Y2Co15Ni2 [C2/m] / r2SCAN / ΔHf -0.07 eV per atom
Rb4Pb2Ti3O7 [P-1] / r2SCAN / ΔHf -2.33 eV per atom
K2NaCoCl6 [C2/m] / r2SCAN+rVV10 / ΔHf -1.71 eV per atom
Pb4SBr6 [Imm2] / r2SCAN+rVV10 / ΔHf -0.96 eV per atom
PH2Cl [P2_1] / r2SCAN+D4 / ΔHf -0.28 eV per atom
RbCrON [I2_12_12_1] / r2SCAN / ΔHf -1.23 eV per atom
LiDyS2 [P-3m1] / vdW-DF3-opt2 / ΔHf -1.91 eV per atom
Sc4IrB2As [I4/mcm] / r2SCAN / ΔHf -0.92 eV per atom
Mo2GaC MAX phase [P63/mmc] / r2SCAN / ΔHf -0.12 eV per atom
Fe2RhP [I-4] / r2SCAN / ΔHf -0.36 eV per atom
Co5O8H2 [P2/m] / r2SCAN+U / ΔHf -1.18 eV per atom
LiNd2BiO6 [P2_1/c] / r2SCAN / ΔHf -2.53 eV per atom